Formula & Space group & System & Functional & Result \\
\hline
diamond cubic Si & Fd-3m & Fe on Si's site, charge -1, spin 5/2, about Td symmetry, nucleus: Si with 4 Si at 2.35 to 2.36 Å, 5.94 Å from the atom with the most spin, mean of 12 alike & r2SCAN on HSE06 geometries & N↑ − N↓ in the atom's Voronoi cell 0.021 electrons \\
4H-SiC & - & P–vacancy complex (PC–VC), 4H polytype, charge +2, spin 1/2, on the quasi-cubic site of C and the quasi-cubic site of C, about C1 symmetry, nucleus: Si with 3 C at 1.87 to 1.91 Å and 1 Si at 2.63 Å, 3.31 Å from the atom with the most spin & HSE06 & N↑ − N↓ in the atom's Voronoi cell 0.077 electrons; s-orbital spin population in the atom's PAW sphere 0.003 electrons; l = 1 component of the spin population in the atom's PAW sphere 0.020 electrons; N$_d$↑ − N$_d$↓ in the atom's PAW sphere 0.012 electrons \\